Calculated properties

cubic diamond (C), Nᵢ, neutral, 1 unpaired electron; PBEsol (remark: from a small supercell, whose images affect the defect strongly); distance from N to C (the nearest C): 1.27 Å; stretching force constant between N and C (the nearest C): 65.0 eV/Å²; distance from N to C (the 2nd to 3rd nearest C): 1.38 Å; stretching force constant between N and C (the 2nd to 3rd nearest C): 30.4 eV/Å²